Simulation summary

compound & system & functional & remark & result \\
\hline
transfer of the CH3C(CH2)(CH3)N ligand from adsorbed Mo(CH3C(CH2)(CH3)N) to the Mo(110) surface, giving Mo* and CH3C(CH2)(CH3)N* & - & rev-vdW-DF2 & an earlier saddle may be higher & Mo-C separation at the saddle point for the dissociating bond 2.94 Å; absolute value of the transition-state imaginary frequency, frozen slab 108 cm⁻¹; net QTAIM charge on the adsorbate in the transition state -1.25 e; ΔZPE‡ (forward) -0.01 eV \\
free-standing ZrO2 slab (parent phase: monoclinic P21/c, orientation: (110), cation layers: 8) & with 1 H2O taken up on each face per 39 Å² cell & r2SCAN+rVV10 & not checked against measurements; sensitive to the arrangement of H & magnitude of the vacuum-level offset between the two faces 0.00 eV; IP − IP_bare (each from the bulk valence band edge and averaged over both faces) 0.79 eV \\